DFT results

Q: What does GGA-PBEsol give for Ga2 O1 Sc4 (I4/mmm)?
A: The volume is 18 Å³/atom.